Calculated properties

Calculations on an isolated slab of 4 cation layers cleaved from bulk rutile GeO2 (P42/mnm) along the (110) plane (2×1 supercell, 5 H2O adsorbed on each surface per 36 Å² cell) with LDA on r2SCAN+rVV10 geometries (remark: the same calculation in r2SCAN+rVV10 missed its lab check) yield a surface energy per unit area (mean of both faces, relative to the crystal and free H2O at 0 K) of -1.70 J m⁻² and a total-energy change on adsorption per H2O added to the pristine slab (negative if stabilizing) of -1.332 eV.
Calculations on polar orthorhombic ZrO2 containing Ge on 12.5% of the cation sites in a planar arrangement, adjacent cation planes normal to the a axis being filled in turn (fully relaxed Zr28Ge4O64 supercell, single-domain, x_1 along the long axis and x_3 along P, with P referenced to fluorite) with HSE06 hybrid DFT (remark: not checked against measurements) yield a stiffness matrix element C11 of 310 GPa, a stiffness matrix element C22 of 377 GPa, a stiffness matrix element C33 of 381 GPa, a stiffness matrix element C23 of 135 GPa, a stiffness matrix element C13 of 95 GPa and a stiffness matrix element C12 of 131 GPa.
With optB88-vdW//r2SCAN+rVV10, we obtain for the reaction [C11H19O2]* + Ru(EtCp)2 → EtCp* + [C11H19O2]Ru(EtCp) (Ru(EtCp)2 = bis(ethylcyclopentadienyl)ruthenium) at a full inhibitor layer of 2,2,6,6-tetramethyl-3,5-heptanedione (enol) (bound by Hthd + NH2* → C11H19O2* + NH3; 1.7 per nm²) on amorphous Si3N4 with 4.3 NH2 and 4.3 NH per nm² (1.16 nm² cell) (remark: not checked against measurements; from a constrained structure, not a true saddle; its edge-sharing tetrahedra may be unusually reactive; one patch of a glass that a learned potential made; the slab has a lower form) an apparent activation energy relative to the separated reactants of 9.42 eV and an energy barrier with respect to the adsorbed state of 10.50 eV.
Calculations on the reaction O-H* + HfI4 → O-HfI3* + HI on amorphous Ta2O5 with 4.7 OH per nm² (1.27 nm² cell, gas at 10 Pa) with transition-state theory on r2SCAN+rVV10 (remark: this method missed its lab check on sticking probabilities; one patch of a glass that a learned potential made; the slab has a lower form) yield a log10 of the rate constant of the reverse reaction in s⁻¹ at 250 °C of 6.0 and a decadic logarithm of the reaction probability per incident molecule at 250 °C of 0.0.